With DFT (PBEsol), we obtain for diffusion of the interstitial H along the coincidence interface of Al3Sc(111) with N-terminated TiN(111) (1:4 supercell match, relative rotation 0°, with the strain (-3.4% and -3.4%) applied to TiN) (remark: the same calculation in r2SCAN missed its lab check; an idealized interface) a segregation energy relative to the same defect in bulk Al₃Sc (negative = favourable) of -0.77 eV.
Calculations on the SiH₃CH₃* → SiH₂CH₃* + H* step on Ni-terminated δ-Ni₂Si(100), indexed with b < a < c, at an Si precoverage of 13.4 nm⁻² (slab area 1.05 × 10⁻¹⁴ cm² per cell) with RPBE//rev-vdW-DF2 (remark: the surface itself rearranges) yield a reverse activation barrier from the separately adsorbed products of 2.00 eV and a transition-state energy relative to the gas-phase reactant of 0.87 eV.
Calculations on Be on B's site next to a vacancy of N in h-BN (space group P63/mmc) (at the measured lattice, charge +2, atom: Be with 3 N at 1.56 to 1.89 Å, part of the defect) with PBEsol ΔSCF on r²SCAN geometries (remark: such values missed their lab check, which had only other elements) yield a Be 1s BE shift referenced to the beryllium-on-boron defect with charge -1 of 5.00 eV.
With r²SCAN ΔSCF, we obtain for a Ga atom (neighbours O at 1.81, 1.89, 1.89, 1.92 and 2.35 Å; nearest metal Zn at 2.76 Å) in amorphous In-Ga-Zn oxide (In:Ga:Zn = 1:3:2) (defect-free, quenched sample 6) (remark: not checked against measurements; a learned potential made the glass) a XPS chemical shift ΔEb of the Ga 2p level relative to its mean in the defect-free film of -0.32 eV.
Calculations on a C atom (bonded to 3 H and N; one of 2 alike) of intact adsorbed SiMe3(NMe2) on clean anatase TiO₂(101) surface (coverage 0.86 × 10¹⁴ cm⁻²) with HSE06 ΔSCF on r²SCAN+rVV10 geometries (remark: its lab check passed, but had no case like this) yield an EB(C 1s) (adsorbate-free surface E_vac = 0, calibrated to one experimental line) of 290.62 eV.
With LAK on r²SCAN geometries, we obtain for an O atom (neighbours Zn at 2.13 Å (which has 4 O), In at 2.16 Å (6 O), In at 2.16 Å (5 O), In at 2.24 Å (6 O); 1.73 Å from the defect) at an O vacancy (charge +2; the missing O was bonded to 3 In and 1 Zn; nearest metals Zn at 2.0 Å, In at 2.4 Å, In at 2.5 Å, In at 2.6 Å and In at 3.3 Å) in a-InZnO (In:Zn = 2:1) (remark: such values missed their lab check; a learned potential made the glass) a ¹⁷O NMR quadrupolar coupling parameter C_Q of 2.50 MHz and an EFG asymmetry parameter η of 0.33.
Calculations on the reaction PbI2* → Pb vacancy + PbI2(g) at a top Pb atom (originally bonded to 7 F) on β-phase PbF₂(111) (periodic surface cell, 1.35 nm² in area) with r²SCAN+rVV10 (remark: not checked against measurements; may include a rearrangement of the surface; the vacancy's form may be peculiar to r2SCAN+rVV10) yield an energy cost of releasing the etch product from the surface into the gas phase of 2.73 eV.
With PBEsol ΔSCF on r²SCAN+rVV10 geometries, we obtain for a surface O atom (bonded to 2 H and 2 La; donating an H bond to Cl, donating an H bond to O; 0.2 Å above the adsorbate-free surface's top heavy atom) beside intact adsorbed MoO2Cl2 on hydroxylated hexagonal La₂O₃(0001) (10.0 OH/nm²) (coverage 0.83 × 10¹⁴ cm⁻²) (remark: its lab check passed, but had no case like this; one of several forms of this termination; the surface is metastable, as it has a lower form; partly dissociated, with a bond stretched by over 18%; a bond of the surface opens; a little less sure, as it converged slowly) an EB(O 1s) (adsorbate-free surface E_vac = 0, calibrated to one experimental line) of 535.99 eV.
Calculations on a single Zn adatom on TiN(111), with a full layer of NH in the places of the next N with rev-vdW-DF2 (remark: the same calculation in r2SCAN+rVV10 missed its lab check on metal adatoms; an idealized termination) yield a ΔE_ads from the free atom (negative = exothermic) of -0.167 eV.
With RPBE//rev-vdW-DF2, we obtain for the dissociation of adsorbed RhF₃ into adsorbed RhF₂ and F on Al/Rh-terminated RhAl(110) with 3.0 preadsorbed Cl atoms per nm² (slab area 1.01 × 10⁻¹⁴ cm² per cell) (remark: the saddle has no imaginary mode on a rigid slab; the saddle is mainly another motion than the bond's breaking; further bonds break past the saddle) an Ea from the adsorbed reactant of 0.25 eV and a reverse activation barrier from the separately adsorbed products of 0.67 eV.
Calculations on a defect pair of a F-on-O substitution and a F-on-O substitution in hafnon (hafnium silicate) (charge +1, spin 1/2, about C2 symmetry, nucleus: O with 1 Si at 1.63 Å and 2 Hf at 2.13 to 2.24 Å, 3.41 Å from the atom with the most spin, mean of 2 alike) with r²SCAN on HSE06 geometries (remark: this charge is never the stable one) yield a ¹⁷O nuclear quadrupole coupling e²Qq/h of -2.38 MHz and a site spin magnetisation (Voronoi-cell integration) of 0.032 electrons.
Calculations on WZ ZnO(0001) between N-terminated MoN(0001) plates with no voltage across them (8 cation planes in the film, lattice mismatch taken up by straining the NiAs-type MoN, sharp-interface monodomain model) with RPBE on r²SCAN+rVV10 geometries (remark: the same calculation in HSE06 missed its lab check; an electrode reconstructed; carriers spilled into the film in r2SCAN+rVV10, so barriers and fields reflect a pinned band edge, not the interface) yield an electron barrier Φe at the interface with negative bound polarization charge of 1.13 eV, an electron barrier height for polarization directed toward the interface of 0.64 eV, a Φp (P pointing away from the interface) of -0.21 eV and a Φp (P pointing toward the interface) of 0.28 eV.
With r2SCAN meta-GGA, we obtain for an In atom (bonded to 5 O; 3.43 Å from the defect) at an O vacancy holding one H (charge +1; as H on metal; the missing O was bonded to 2 Ga and 1 Zn; nearest metals Ga at 1.7 Å, Zn at 2.1 Å, Ga at 2.8 Å, Zn at 2.9 Å and In at 3.4 Å) in amorphous In-Ga-Zn oxide (In:Ga:Zn = 2:1:2) (remark: not checked against measurements; a learned potential made the glass; includes a lasting rearrangement of the glass; without the cell's charged background, about 0.2 eV higher per unit of positive charge; with the core hole its sign may differ) an initial-state chemical shift of the In 1s binding energy from its mean in the defect-free film of 0.17 eV and an initial-state indium 1s core-electron binding energy minus that of the same atom without the defect of 0.07 eV.
Calculations on aqueous hydrolytic cleavage of the Si-O bond of Si(OSiH₃)₃-OH (SiO₂ cluster model) with NH₄⁺ assistance (3 additional explicit water molecules, 1 M etchant, associative mechanism) with LC-ωPBE-D3(BJ)/SMD//B3LYP-D4 (remark: this method missed its lab check) yield a Gibbs energy change ΔG for forming the prereaction complex from the separated reactants at 25 °C of 27.9 kJ mol⁻¹, a Gibbs free energy of the first transition state (Si-O bond formation and 2 H transfers) relative to the separated reactants at 25 °C of 88.4 kJ mol⁻¹, a free energy of the adduct intermediate relative to the isolated reactants at 25 °C of 87.6 kJ mol⁻¹ and a free energy of the product complex with respect to the isolated reactants at 25 °C of 26.6 kJ mol⁻¹.
With r2SCAN meta-GGA, we obtain for a freestanding 0.7 nm thick membrane with (100) surface orientation, made of Ru₂Si (space group Pnma) (16 atomic layers, Ru termination top and bottom, bulk-truncated d12(Ru–Si) = 0.18 Å) (remark: magnetic here, unlike the bulk, perhaps spuriously; functionals differ widely on its moments) a density of states at the Fermi level of 0.886 states/(eV atom).
With r²SCAN on HSE06 geometries, we obtain for a Hg-on-Ga substitution in 3C-gallium phosphide (charge 0, spin 1/2, about Cs symmetry, nucleus: P with 4 Ga at 2.35 to 2.37 Å, 3.76 Å from the atom with the most spin) (remark: probably depends on the cell's size; sensitive to the k-mesh) a site spin magnetisation (Voronoi-cell integration) of 0.026 electrons.
Calculations on Hf on Al's site next to a vacancy of O in alpha-Al2O3 (space group R-3c) (charge -1, spin 1, about C1 symmetry, nucleus: Al with 5 O at 1.83 to 2.07 Å, 2.65 Å from the atom with the most spin, mean of 2 alike) with HSE06 hybrid DFT (remark: the ground state is unsure) yield an e²qQ/h of ²⁷Al of -8.96 MHz, an EFG asymmetry parameter η of 0.33, a site spin magnetisation (Voronoi-cell integration) of 0.192 electrons, a spin-up minus spin-down s occupation in the atom's PAW sphere of 0.033 electrons, a local p-channel spin population (PAW-sphere projection) of 0.036 electrons and a d-projected spin magnetization within the atom's PAW sphere of 0.014 electrons.
Calculations on a defect pair of a C-on-Si antisite and a N-on-C substitution in 4H-silicon carbide (ground-state structure at each charge state q) with r2SCAN meta-GGA (remark: not checked against measurements) yield a relaxation volume of the defect with charge 0 of -7.4 Å³, a formation energy sensitivity to equibiaxial tensile strain in the (001) plane for the defect with charge 0, ∂E_form/∂ε of 115 meV/%, a lowest slope of formation energy vs. tensile strain among defect orientations, uniaxial stress along [100], charge 0 of -13 meV/% and a rate of change of the formation energy with uniaxial-stress tensile strain along [100], q = 0, highest value over orientations of 163 meV/%.
Calculations on the band of the torsion of OH bonded to Si (mixed with the bend of OH bonded to Hf; one mode per cell) at the reacting site after the step O-Hf(C5H5)(OH)2* + H2O → O-Hf(OH)3* + CpH (earlier: HfCp(NMe2)3 binds at O-H and loses NMe2 as HNMe2, then H2O replaces the grafted group's NMe2 with OH, releasing HNMe2 (twice)) on hydroxylated α-cristobalite SiO₂(101) (single silanols, 4.9 OH/nm²) (computational cell 1.6 nm² in area) with rev-vdW-DF2 (remark: not checked against measurements; the product may have lower forms) yield a per-cell infrared absorption intensity for light polarized normal to the surface of 2.4 km/mol.
With HISS, we obtain for an O vacancy holding one H in amorphous In-Ga-Mg oxide (In:Ga:Mg = 1:1:1) (remark: a learned potential made the glass; not checked against measurements; some of its traps are shallow in r2SCAN, and may ionise in a larger cell) a standard deviation of the (+1/-1) charge transition level over sites of 0.34 eV and a site-to-site variation (standard deviation) of the +1/-1 level, after any energetically favourable hop at each charge of 0.32 eV.
With B2GP-PLYP-D3(BJ)//ωB97X-D3(BJ), we obtain for the gas-phase dissociative electron attachment e⁻ + SeCl(OSiMe3) → SeCl + OSiMe3⁻ (remark: not checked against measurements) a thermochemical reaction threshold ΔE(0 K) of -0.06 eV.
With rev-vdW-DF2, we obtain for the reaction HCOOH* → COOH* + H* on Ru(0001) precovered with 1.9 (MeCp) per nm² (1.59 nm² cell) (remark: this method missed its lab check on clean surfaces' barriers; any barrier to entering the layer is left out) a transition-state energy relative to the gas-phase reactant of -0.59 eV.
Calculations on a Hf-on-Bi substitution in rhombohedral bismuth telluride (space group R-3m) with r²SCAN+rVV10 yield a Q_Bader(Hf), q = +1 of 1.87 e.
Calculations on W at an interstitial site in Si₂CN₄ (silicon carbodiimide nitride) (space group Aea2) with HSE06 hybrid DFT (remark: a lower state may be missing; spin-orbit coupling matters here, and is left out; less sure for a partly filled d or f shell; the host's gap may be too narrow; this method missed its lab check) yield a (2+/+) thermodynamic transition level above the valence band edge of 1.07 eV, a (2+/+) thermodynamic transition level below the conduction band edge of 4.72 eV, a (+/0) thermodynamic transition level above the valence band edge of 1.96 eV, a (+/0) thermodynamic transition level below the conduction band edge of 3.82 eV, a (0/−) thermodynamic transition level above the valence band edge of 4.09 eV and a (0/−) thermodynamic transition level below the conduction band edge of 1.69 eV.